First-principles data

According to ωB97M-V//ωB97X-D3(BJ), gaseous Al(OMe) (name: methoxoaluminium) has an Al 3s contribution to the hole orbital after ionisation without geometry relaxation of 76 %, an Al 3p contribution to the hole orbital after ionisation without geometry relaxation of 13 % and an rms radius of the orbital vacated by ionization without geometry relaxation of 1.6 angstrom.
At the rev-vdW-DF2 level, SiCl4 adsorbed on Si-terminated TaSi2(10-12) shows a longest Cl-Si bond length in the adsorbate of 2.04 angstrom.
At the CCSD(T)//PBE0-D3(BJ) level, the gas-phase reaction [Y(OMe)3]2 → 2 Y(OMe)3 (remark: not checked against measurements) shows an enthalpy change of dissociation at 298 K of 264.8 kJ/mol.
According to PBE0-D3(BJ)//ωB97X-D3(BJ), MoF$_6$ + N$_2$H$_4$ → Mo(NH$_2$NH)F$_5$ + HF (gas-phase protonolysis) (remark: the same calculation in ωB97M-V missed its lab check on transition metals' reaction enthalpies) has a reaction enthalpy ΔH$_r$ (298 K) of -35.3 kJ/mol.
At the PBEsol + Boltzmann transport with a constant mean free path level, Pt$_5$AlP (P4/mmm) (r2SCAN-optimized geometry) (remark: the same calculation in r2SCAN missed its lab check; a component's sign depends on the scattering that is assumed) shows a low-field ordinary Hall constant at 295 K for a field applied along the a direction (positive if hole-like) of -1.61 ×10⁻¹⁰ m³/C, an ordinary part of the weak-field Hall coefficient at 295 K for H//c (R$_H$ < 0 if electron-like) of 18.3 ×10⁻¹⁰ m³/C and a directionally averaged low-field Hall coefficient R$_0$ at T = 295 K of 5.02 ×10⁻¹⁰ m³/C.
According to r2SCAN on PBEsol geometries, Ag on Cu's site at the 1/2⟨110⟩ 60° dislocation in Cu (Fm$\bar{3}$m) (b = 1/2⟨110⟩, ξ ∥ ⟨110⟩, (111) glide plane, defect repeated periodically every 7.6 Å along the line) (remark: this method missed its lab check) has a binding energy to the dislocation (positive = attractive) of 0.29 eV.
At the transition-state theory on r2SCAN+rVV10 level, the reaction GeH2* → GeH* + H* (decomposition of an adsorbed fragment; the group's H moves to a surface Ge atom that is bonded to its site) bridging neighbouring atoms of two dimers in one row (Si and Si) on Si$_{0.5}$Ge$_{0.5}$(001)-(2×1) at the Si in-plane lattice parameter (ε = −2.0%), otherwise clean (2.36 nm² slab cell) (remark: this method missed its lab check on barriers; a state with two lone dangling bonds may have a lower, spin-polarized form; one random arrangement of the alloy) shows a common logarithm of the reaction rate constant over the barrier (s⁻¹) at T = 400 °C of 7.0, a common logarithm of the reaction rate constant over the barrier (s⁻¹) at T = 600 °C of 8.4, a common logarithm of the reaction rate constant over the barrier (s⁻¹) at T = 800 °C of 9.2 and a common logarithm of the reaction rate constant over the barrier (s⁻¹) at T = 1000 °C of 9.9.
At the ωB97M-V//ωB97X-D3(BJ) level, the gas-phase dissociative ionization e⁻ + Ir(CO)4 → Ir(CO)3⁺ + CO + 2 e⁻ (remark: not checked against measurements; far from the other functionals) shows an E$_{th}$ (thermochemical, 0 K) of 8.86 eV.
According to LDA on r2SCAN geometries, the coherent twin boundary on (111) in CdTe (F$\bar{4}$3m) (rotation twin, p = 10×10²⁰ cm⁻³) (remark: not checked against measurements) has a fault energy per unit area of 8.2 mJ/m².
At the r2SCAN+rVV10 level, a free-standing ZrO$_2$ slab (parent phase: polar orthorhombic Pca21, orientation: (111), cation layers: 5) (bulk polarization along c, 1×2 supercell, F⁻ bound to the positive termination and F in place of O on the negative one, 1 of each per 92 Å² cell) (remark: the same calculation in HSE06 missed its lab check; the k-mesh can miss a band edge) shows an ionization energy from the bulk VBM at the positive polar surface of 7.16 eV and an IP (bulk VBM, P⁻ surface) of 7.68 eV.
According to transition-state theory on ωB97M-V//r2SCAN+rVV10 (no better than guessing on published processes), the initial uptake of SiHCl3 with no inhibitor on Si0.5Ge0.5(100)-(2×1), with one Cl on each dimer atom versus amorphous SiO2 with 4.1 OH per nm² (at 10 Pa precursor) (remark: r2SCAN+rVV10 missed its lab check on sticking probabilities; first steps on ideal surfaces, not a film's selectivity; one patch of a glass that a learned potential made; the limits are for a further step that takes 1 s or no time; the slab has a lower form; this approach missed its lab check on selectivity; uptake on Cl-terminated SiGe may be too low) has a lower bound on log10 of the ratio of the uptake rate on Cl-terminated SiGe to that on SiO$_2$ at 400 °C of -18.8, a lower bound on log10 of the ratio of the uptake rate on Cl-terminated SiGe to that on SiO$_2$ at 500 °C of -17.9, a lower bound on log10 of the ratio of the uptake rate on Cl-terminated SiGe to that on SiO$_2$ at 600 °C of -17.2, an upper limit of log10 S at 400 °C (S = uptake rate on Cl-terminated SiGe divided by that on SiO$_2$) of -9.5, an upper limit of log10 S at 500 °C (S = uptake rate on Cl-terminated SiGe divided by that on SiO$_2$) of -8.1 and an upper limit of log10 S at 600 °C (S = uptake rate on Cl-terminated SiGe divided by that on SiO$_2$) of -7.0.
At the optB88-vdW//PBE0-D3(BJ) level, the gas-phase reaction RuCl4 → RuCl3 + Cl (remark: not checked against measurements; a ground state's spin is unsure) shows a heat of reaction, ΔH, at 298 K of 284.4 kJ/mol.
At the r²SCAN level, an O vacancy holding one H (charge 0; as H on metal; the missing O was bonded to 2 Ga and 1 Zn; nearest metals Zn at 2.1 Å, In at 2.1 Å, In at 2.5 Å, Ga at 3.2 Å and Ga at 3.6 Å) in amorphous In-Ga-Zn-O (In:Ga:Zn = 2:3:1) (remark: not checked against measurements; a learned potential made the glass; this form is never the stable one in HSE06) shows an In, Ga and H hyperfine-induced ESR width (SD of the full spectrum about its centre) of 589.2 mT, an RMS field spread σ$_B$ of the whole In, Ga and H EPR hyperfine pattern about its center of gravity (largest single-nucleus contribution excluded) of 15.1 mT and a participation ratio (PR) of the spin density as a fraction of a roughly 170-atom cell of 0.029.
At the HISS level, the point defect $\mathrm{Pd_{Si}}$ in quartz (SiO$_2$) (P3$_2$21) (total magnetization (μB): 1 for q = -1, 0 for q = -2, metastable minimum for q = -1) (remark: a lower state was found; such values missed their lab check) shows a ΔE$_{rel}$ at q = -1, initial geometry q = -2 of 1.24 eV, a mean number of phonons emitted (Huang–Rhys factor) on relaxing in charge state -1 from the charge -2 geometry of 48, an effective vibrational quantum ħΩ at charge -1 along the generalized coordinate Q between charge states -1 and -2 of 20 meV, a ΔE$_{rel}$ at q = -2, initial geometry q = -1 of 1.27 eV, a mean number of phonons emitted (Huang–Rhys factor) on relaxing in charge state -2 from the charge -1 geometry of 39 and an effective vibrational quantum ħΩ at charge -2 along the generalized coordinate Q between charge states -1 and -2 of 26 meV.
At the harmonic transition-state theory on rev-vdW-DF2 level, fluorine transfer to the surface (SiF$_4$* → SiF$_3$* + F*) on tetragonal MoSi$_2$(112) with Si termination and an initial F adatom density of 14.5 nm⁻² (simulation cell of 1.24 nm² in the surface plane) (remark: this method missed its lab check on clean surfaces' barriers; the layer has a lower arrangement that the search missed; the surface itself rearranges; counts from the reactant's rearranged layer; the top may be too high, as its layer is in a higher form than the reactant's; may include a further rebuilding of the surface; only an estimate, as no saddle converged) shows a decadic logarithm of the reactive sticking coefficient at 300 °C in the absence of blocking by the layer of -31.1.
At the dielectric-dependent range-separated hybrid r2SCAN level, Cl adsorbed on free-standing single-layer MoSi$_2$N$_4$ shows a stable charge state at midgap Fermi level of -1 e, a most positive stable charge state of 1 e and a most negative stable charge state of -1 e.